Computed values

Task: estimate the DFT (r2SCAN) result for K3ZrIr2O9 [P63/mmc] (temp. 600 K).
Answer: phonon thermal conductivity 2.0 W/mK, phonon thermal conductivity of the isotopically pure crystal 2.0 W/mK, κL at 100 nm grain size 1.7 W/mK, lattice component of thermal diffusivity 0.70 mm²/s, constant-volume heat capacity 2.85 MJ/(m³ K) and mode-heat-capacity-weighted average anharmonic linewidth as a percentage of frequency 4.3

Q: What does DFT (r2SCAN) give for BaPtV2O8 [P-3] (remark: without LO-TO splitting)?
A: The highest optical phonon frequency at Γ is 948 cm⁻¹.